When a C_O-La_Hf pair in monoclinic hafnium dioxide (charge -1, on the O site with 4 Hf at 2.14 to 2.25 Å, atom: O with 2 Hf at 1.98 to 2.08 Å and 1 La at 2.30 Å, 2.3 Å from the defect) is calculated with HSE06 ΔSCF on r2SCAN geometries (remark: such values missed their lab check), the core-level O 1s binding-energy shift (relative to the same site in the perfect crystal) is -0.74 eV and the core-level O 1s binding-energy shift (relative to the mean over O's sites in the perfect crystal) is -1.00 eV.
We ran r2SCAN+rVV10 on a single Co adatom on Mo(110) with Pt in a quarter of its top layer (remark: functionals disagree on its spin; the added element's arrangement is assumed) and found that its distance to the nearest Mo atom (at the easiest hop's saddle) is 2.32 Å, its height above the clean surface's outermost atom (at the easiest hop's saddle) is 1.82 Å, its Bader charge (at the easiest hop's saddle) is -0.13 e and its magnitude of its Hirshfeld spin moment (at the easiest hop's saddle) is 1.86 μB.
We ran DD-RSH-CAM on an Ag_Mg center in MgZnSe2 (space group P-4m2, no. 115) (atomically ordered alloy) (remark: a lower state may be missing; a further charge may be stable; this method missed its lab check) and found that its lowest stable charge is -1 e.
We ran PBEsol on HSE06 geometries on a vacancy of O next to a vacancy of Si in ZrSiO4 (space group I41/amd) (charge -1, spin 1/2, about C1 symmetry, nucleus: Zr with 8 O at 1.92 to 2.38 Å, 4.51 Å from the atom with the most spin) (remark: this charge is never the stable one) and found that its net spin on the atom (in its Voronoi cell) is 0.005 electrons.
We ran r2SCAN+rVV10//rev-vdW-DF2 on CH3CH2CHC* dissociation to CH3CHCHC* and H* on Mo/Si-terminated t-MoSi2(110) (remark: not checked against measurements) and found that its reaction energy (each species adsorbed separately) is 0.08 eV.
When Ti(OiPr)4 adsorbed on bare MgO(100) (not dissociated, surface concentration 0.57E14 cm-2) is calculated with HSE06-D3//r2SCAN+rVV10 (remark: not checked against measurements), the adsorption energy (negative if bound) is -3.03 eV.
When an O atom (bonded to 3 In; 2.91 Å from the defect) at an O vacancy (charge +2; the missing O was bonded to 4 In; nearest metals In at 2.1 Å, In at 2.2 Å, In at 2.5 Å, In at 2.6 Å and Zn at 3.4 Å) in amorphous In-Ga-Zn oxide (In:Ga:Zn = 10:1:1) is calculated with HSE06 on r2SCAN geometries (remark: such values missed their lab check; a learned potential made the glass), the quadrupole coupling C_Q of ¹⁷O is 3.50 MHz.
When the Cl_O defect in a-In-Ga-Zn-O with a cation ratio of In:Ga:Zn = 3:2:1 (where the host O had one 1.84 Å bond to Ga and two bonds to In of 2.08 and 2.11 Å) is calculated with HISS (remark: a learned potential made the glass; not checked against measurements; one site in one model; a lower form exists; it settled at another place or with other bonds; includes a lasting rearrangement of the glass), the Fermi level, counted upwards from the conduction band minimum, at which the ion takes two electrons and parts into a neutral O vacancy and a distant ion (charge +1) is 0.67 eV.
When CH3O(ads) on O-precovered Ru(10-15) with an O areal density of 8.9 × 10^14 cm⁻² (slab cell with a surface area of 1.35 nm²) is calculated with rev-vdW-DF2 (remark: the layer rearranges into a higher form than its reference, and a lower one may exist; the search may have missed a lower arrangement of the layer), the net Bader charge on the adsorbate is -0.34 e, the work function change on adsorption is -0.41 eV and the highest harmonic wavenumber of the adsorbate is 3030 cm-1.
We ran r2SCAN ΔSCF on r2SCAN+rVV10 geometries on an N atom (bonded to 2 C and Ti, and to Zr of the surface; one of 2 alike) of intact adsorbed Ti(NMe2)4 on bare m-ZrO2(-111) surface (adsorbed at a surface density of 0.75 × 10¹⁴ per cm²) (remark: not checked against measurements) and found that its core-level N 1s binding-energy shift (relative to N bonded to 2 C and Ti in gaseous Ti(NMe2)4) is -0.20 eV, its initial-state part of the N 1s shift (relative to N bonded to 2 C and Ti in gaseous Ti(NMe2)4) is 0.84 eV and its final-state (screening) part of the N 1s shift (relative to N bonded to 2 C and Ti in gaseous Ti(NMe2)4) is -1.04 eV.
We ran r2SCAN on an In atom (bonded to 6 O; 3.70 Å from the defect) at interstitial H (charge +1; as a hydroxyl; nearest metals Ga at 2.5 Å, In at 2.7 Å, In at 2.9 Å, Zn at 3.1 Å and Ga at 3.1 Å) in a-InGaZnO (In:Ga:Zn = 2:3:1) (remark: not checked against measurements; a learned potential made the glass; without the cell's charged background, about 0.2 eV higher per unit of positive charge; with the core hole its sign may differ) and found that its initial-state In 1s binding-energy shift (relative to its element's mean in the defect-free film) is 0.11 eV and its initial-state In 1s binding-energy shift (relative to the same atom without the defect) is 0.03 eV.
We ran ωB97M-V/SMD//B3LYP-D4 with 12 explicit outer waters on the aqueous-phase complexation reaction WO(OH)3(H2O)2 + C6H8O7 ⇌ WO(C6H6O7)(OH)(H2O) + 3 H2O (ligand, in any protonation state: citrate) (remark: not checked against measurements, and ωB97M-V/SMD's mean absolute error on binding constants is 2.5 log units) and found that its log10 of the equilibrium constant at 25 °C is 2.4 and its standard Gibbs energy of reaction at 25 °C is -13.8 kJ/mol.
When the etch step (*O)SiF3 + HF(g) + NH3(g) → *OH + NH3(g) + SiF4(g) (HF breaking the last Si-O back bond, with NH3 as the proton's relay; once the site has reacted with 1 HF) on amorphous SiO2 with 4.1 OH per nm² (at a site where one Si atom starts bonded to F at 1.56, F at 1.57, F at 1.57, O at 1.59 Å, 1.45 nm² cell) is calculated with rev-vdW-DF2//r2SCAN+rVV10 (remark: r2SCAN+rVV10 missed its lab check on barriers; a barrierless path may exist; a higher saddle may lie on the way; one patch of a glass that a learned potential made; one site of one small amorphous model; the product is barely a minimum; the saddle covers only a later part of the step; the saddle covers only part of the step; the surface is metastable, as it has a lower form), the reverse barrier (from the adsorbed products) is 0.01 eV.
We ran LAK on r2SCAN geometries on a Zn atom (bonded to 4 O; 2.61 Å from the defect) at interstitial H (charge -1; as a hydroxyl; nearest metals Zn at 2.5 Å, Zn at 2.6 Å, Zn at 2.7 Å, Zn at 2.7 Å and In at 2.9 Å) in amorphous indium zinc oxide with an atomic In:Zn ratio of 1:3 (remark: such values missed their lab check; a learned potential made the glass; it may ionize in a larger cell; metals trap two of the electrons, and in HSE06 such forms are almost never as stable as charge +1; includes a lasting rearrangement of the glass) and found that its quadrupole coupling C_Q of ⁶⁷Zn is 28.4 MHz.
When an O atom (bonded to 2 In and 1 Ga; 1.76 Å from the defect) at interstitial H (charge -1; as a hydroxyl; nearest metals Zn at 2.6 Å, In at 2.9 Å, In at 2.9 Å, Ga at 3.0 Å and In at 3.1 Å) in a-InGaZnO (In:Ga:Zn = 3:1:1) is calculated with HSE06 on r2SCAN geometries (remark: such values missed their lab check; a learned potential made the glass; it may ionize in a larger cell; metals trap two of the electrons, and in HSE06 such forms are almost never as stable as charge +1), the quadrupole coupling C_Q of ¹⁷O is 3.52 MHz.
When the reaction of the F⁻ anion with Ge(SiH3)(OH)F–SiH3 (model compound for SiGe) that cleaves the Ge–Si linkage in water (3 additional explicit waters, etchant concentration 1 mol/L, associative mechanism, alternative to the lowest-energy path located) is calculated with LC-ωPBE-D3(BJ)/SMD//B3LYP-D4 (remark: this method missed its lab check; rough, as a constrained structure stands in for a saddle; ωB97M-V's barriers for Ge and SiGe are far above those from measured etch rates), the Gibbs energy barrier at 25 °C (largest rise from the reactants or any minimum reached first) is 149.1 kJ/mol.
We ran r2SCAN on HSE06 geometries on a Mg_Al center in θ-aluminium oxide (space group C2/m, no. 12) (charge +1, spin 1, on the Al site with 6 O at a mean 1.93 Å, about Cs symmetry, nucleus: O with 2 Al at 1.73 Å and 1 Mg at 1.94 Å, 2.82 Å from the atom with the most spin) (remark: in a test radical the isotropic part was over 25% off the all-electron value) and found that its isotropic ¹⁷O hyperfine coupling a is -5.94 MHz and its axial ¹⁷O hyperfine coupling b (A∥ = a + 2b) is -5.37 MHz.
We ran binary-encounter-Bethe (BEB) theory on G0W0 levels//ωB97X-D3(BJ) on gaseous Te(SiMe3)Cl (name: chloro(trimethylsilyl)tellurium) (remark: not checked against measurements) and found that its electron-impact ionization rate coefficient (Maxwellian electrons, kT = 2 eV) is 1.1e-15 m³/s, its electron-impact ionization rate coefficient (Maxwellian electrons, kT = 3 eV) is 7e-15 m³/s, its electron-impact ionization rate coefficient (Maxwellian electrons, kT = 5 eV) is 3.9e-14 m³/s and its electron-impact ionization rate coefficient (Maxwellian electrons, kT = 10 eV) is 1.8e-13 m³/s.
When Ga on Al's site next to a vacancy of Al in wurtzite AlN (space group P63mc) (charge -1, spin 1, about C1 symmetry, nucleus: Al with 4 N at 1.86 to 1.89 Å, 3.8 Å from the atom with the most spin, mean of 2 alike) is calculated with HSE06 (remark: the isotropic part lacks core polarization), the isotropic ²⁷Al hyperfine coupling a is -14.2 MHz and the axial ²⁷Al hyperfine coupling b (A∥ = a + 2b) is 0.64 MHz.
We ran ωB97M-V/SMD//B3LYP-D4 on the aqueous cleavage of the Si-Ge bond of Si(GeH3)(OH)2-GeH3 (a cluster model of SiGe) by water (no further explicit waters, etchant at 1 mol/L, an alternative to the lowest path found, direct path with no adduct) (remark: this method missed its lab check; ωB97M-V's barriers for Ge and SiGe are far above those from measured etch rates) and found that its Gibbs energy barrier at 25 °C (largest rise from the reactants or any minimum reached first) is 126.4 kJ/mol.
We ran rev-vdW-DF2 on an ordered monolayer of the alcohol C8H18O (R-OH → RO* + ½ H2, R = octyl) on (111) face of bare rhodium (surface density 5.36 molecules per nm², 1 in each cell) (remark: this kind of calculation missed its lab check) and found that its monolayer thickness (from the uncoated surface's top atom to the molecules', not counting H) is 11.3 Å.
When a Ga_Ge-H_i pair in diamond-cubic germanium (at the measured lattice, charge 0, Cs but nearly C3v symmetry, local vibrational mode: the 2nd highest of 3) is calculated with r2SCAN (remark: less sure, as it changed much with one k-point), the harmonic wavenumber is 321 cm-1.
When a Co_Si center in 4H-silicon carbide (4H phase, q = +1, Si lattice site with 4 Si–C distances of 1.89–1.90 Å) is calculated with r2SCAN, the Bader charge of C (mean over 4 atoms 1.9 Å from the defect's centre) is -2.12 e, the Bader charge of Si (mean over 11 atoms 3.1 Å from the defect's centre) is 2.72 e and the Bader charge of C (mean over 2 atoms 4.7 Å from the defect's centre) is -2.70 e.
We ran rev-vdW-DF2 on Co(iPr-amd)2 adsorbed on Si-terminated CoSi2(111) precovered with 4.0 CH3 per nm² (1.49 nm² cell, iPr-amd: N,N'-diisopropylacetamidinate) (remark: this method missed its lab check on clean surfaces) and found that its adsorption energy (negative if bound) is -1.31 eV.